DFT results

* NbWS2Se2 [Pm], P substituting for S (site 1 of 4), 12.5% P: rVV10 DOS near E_F (about ±0.4 eV) 0.547 states/eV per atom
* FeSi-type RuSi [P213], neutral missing Ru atom, supercell size: 32 atoms, chemical potential limit: Ru-rich: GGA-PBE (remark: doubtful: it includes the strain energy of another functional's geometry) formation enthalpy 1.08 eV